Simulation summary

Calculations on Ag2Sc2USe6 (space group C2/m) with r2SCAN+rVV10 yield a hole effective mass along b of 4.5 m0, an effective hole mass 20° away from the [101] direction of 4.6 m0 and an effective hole mass 18° away from the [10−1] direction of 8.6 m0.

With r2SCAN+U+rVV10, we obtain for TlMnFe2Cl8 (space group P1) an effective hole mass 3° away from the [1−10] direction of 4.6 m0 and a m<sub>h</sub> at 15° to [001] of 50 m0.

Calculations on rhombohedral C18 La11 Mn3 (space group R-3) with r²SCAN yield a hole effective mass in the ab plane of 2.1 m0 and a m<sub>h</sub>* along c of 0.62 m0.

With r2SCAN+rVV10, we obtain for VF5 (space group P212121) a hole effective mass along b of 19 m0 and a hole effective mass along the a axis of 37 m0.